First-principles data

Calculations on FeNiTe in P-3m1 with PBEsol+DMFT yield a maximum dynamically screened moment of a d shell in the paramagnetic state of 2.389 μ_B and a max. d-shell μ_inst of 2.651 μ_B.
Calculations on an Au atom occupying a Ta lattice site (AuTa) in TaSi2 (tantalum disilicide) in P3112 (site fraction 1/9) with SCAN+rVV10 (remark: doubtful: it includes the strain energy of another functional's geometry) yield a substitution energy of 3.50 eV.
With MS1, we obtain for RhHg2 in P4/mmm a density of states within about 0.4 eV of the Fermi energy of 0.416 states/eV per atom.
Calculations on a neutral vacant In site (VIn) (next to 4 P) in In5Ga3P6Sb2 in Fmm2 (calculated in a cell of 32 atoms) with HSE06 hybrid DFT yield a calculated largest gap near EF of 0.902 eV and a calculated electronic gap between occupied and empty levels of 0.000 eV.
With PET-OMat-S+D3(BJ) (machine-learned potential), we obtain for Zn3In2Se6 in R3 a Hill-averaged shear modulus GH of 21.53 GPa, a Young's modulus (Voigt–Reuss–Hill average) of 55.23 GPa, an elastic stiffness coefficient c11 of 75.87 GPa, an elastic stiffness coefficient c12 of 33.38 GPa, an elastic stiffness coefficient c13 of 19.14 GPa and an elastic stiffness coefficient c33 of 86.19 GPa.
With MACE-MPA-0 (machine-learned potential), we obtain for a Rh atom occupying a vanadium lattice site (Rh(V)) in B2 VRu in Pm-3m (site fraction 1/16) a substitution energy of 0.02 eV.
With HSE06 hybrid DFT, we obtain for the (100) surface plane of Mg5Sc3 in I4/mmm (slab thickness = 12.6 Å) a density of states within about 0.2 eV of the Fermi energy of 0.572 states/eV per atom.
With DFT (PBEsol), we obtain for a neutral vacant Ni site (VNi) in Hf3Rh3Ni2B in P-62m (calculated in a cell of 27 atoms) a density of states within about 0.4 eV of the Fermi energy of 0.498 states/eV per atom.
Calculations on Lu substituting for Y in Mg3Y3CuZnAl in P-6 (1 in 9) with PET-MAD-S 1.6 (machine-learned potential) yield a substitution energy of 0.19 eV.
Calculations on a neutral vacant Pd site (VPd) (site 3 of 7) in Pd14CuBi in Amm2 (calculated in a cell of 32 atoms) with MS-PBEl yield a density of states within about 0.4 eV of the Fermi energy of 1.269 states/eV per atom.
Calculations on Sr3PdAl3Ge2 in P-62m with MACE-MPA-0 (machine-learned potential) yield a formation energy per atom of -0.51 eV/atom.
With rVV10, we obtain for a 2D form of WTe2 (tungsten ditelluride) in P-6m2 (thickness 1 layer) an electron affinity χ of 3.80 eV.
Calculations on a Si atom occupying a P lattice site (SiP) (next to 4 Al) in GaAlPSb in P-4m2 (site fraction 1/8) with HSE06 hybrid DFT yield a substitution energy of 2.18 eV.
With DFT (PBEsol), we obtain for a neutral vacant Se site (VSe) (next to 1 Ti and 2 Zr) in a sheet of ZrTi2Se6 (27-atom host supercell, chemical potentials taken from the elemental phases) a formation energy E_f of 2.27 eV.
Calculations on a Bi atom occupying a Ni lattice site (BiNi) in PdNiGe in P4/nmm (site fraction 1/8) with BEEF-vdW yield a density of states within about 0.4 eV of the Fermi energy of 0.464 states/eV per atom.
Calculations on Pb4SnZnTe6 in P1 with DFT (PBEsol) yield a unit cell dimension a of 4.479 angstrom, a unit-cell edge length b of 9.134 angstrom and a lattice parameter c of 9.936 angstrom.
With r2SCAN meta-GGA, we obtain for a Nb atom occupying a Pt lattice site (Nb(Pt)) in Cu3Au-type VPt3 (site fraction 1/24) a substitution energy of -0.20 eV.
With r²SCAN+SOC, we obtain for a Ga atom occupying a Si lattice site (GaSi) (next to 6 Pd and 3 Zr) in ZrPdSi in P31m (site fraction 1/9) a density of states within about 0.4 eV of the Fermi energy of 0.464 states/eV per atom.
With PET-OMat-S (machine-learned potential), we obtain for a neutral vacant Se site (VSe) (3-fold site) in Sb10Se3 in R-3m (52-atom simulation cell, Sb-rich chemical potentials) (remark: doubtful: it includes the strain energy of another functional's geometry) a formation energy E_f of 1.19 eV.
With vdW-DF2, we obtain for a sheet of Li2ReBr6 in P-31m (2 layers) (remark: not the ground state) a magnetic moment per atom of 0.33 μB/atom.
With HSE06 hybrid DFT, we obtain for neutral antisite Rh on the Si sublattice (RhSi) in MgRhSi2 in Cmcm (32-atom host supercell, chemical potentials taken from the elemental phases) (remark: doubtful: it includes the strain energy of another functional's geometry) a formation energy E_f of 0.01 eV.
Calculations on Si substituting for Ge (site 4 of 4) in SnGe in Cm (1 in 16) with HSE06 hybrid DFT yield a density of states within about 0.4 eV of the Fermi energy of 0.067 states/eV per atom.
Calculations on a P atom occupying a S lattice site (PS) (next to 2 S) in NaTlS3 in Cm (site fraction 1/18) with HSE06 hybrid DFT yield a calculated largest gap near EF of 1.345 eV, a calculated electronic gap between occupied and empty levels of 1.345 eV, a M_tot per cell of 1 μ_B and a maximum local spin moment of 0.257 μ_B.
Calculations on a neutral N interstitial in Be12Au in I4/mmm (52-atom cell) with r2SCAN meta-GGA yield a density of states within about 0.4 eV of the Fermi energy of 0.189 states/eV per atom.